formula & space group & case & method & remark & result \\
\hline
HfS3 & P21/m & Zr substituting for Hf, 1 in 12 & OFR2 & doubtful: it includes the strain energy of another functional's geometry & ΔE_sub -0.13 eV \\
ytterbium arsenide & Fm-3m & La_Yb, 1 out of 16 & SOGGA & - & density of states within about 0.4 eV of the Fermi energy 0.122 states/eV per atom \\
Y5Au4Al & P4/mmm & (101) surface, 3.5 Å film & hybrid DFT (HSE06) & - & E_vac − EF 3.23 eV \\
Nb2SrBa3O9 & P-3m1 & Cr_Nb, 1 out of 4 & r2SCAN+rVV10 & - & total spin moment per cell 1 μ_B; maximum local spin moment 1.005 μ_B \\
sodium iodate & Pnma & (100) facet, 9.6 Å thick film & DFT (r2SCAN) & - & calculated smallest direct gap 4.045 eV \\
InZnMg & - & (11-20)-oriented film, about 9 Å thick, with tin in place of the outermost indium & DFT (r2SCAN) & - & E_vac − EF 4.25 eV \\
BiY4Te3 & I4/mmm & (100) facet, 15.3 Å thick film & HSE12s & - & calculated band gap 0.00 eV \\
Ni2Co7Ir & C2/m & (100) facet, 6.2 Å thick film & HISS & - & density of states within about 0.2 eV of the Fermi energy 0.218 states/eV per atom; spin polarization ratio near the Fermi energy 8.43 %; maximum local spin moment 2.244 μ_B \\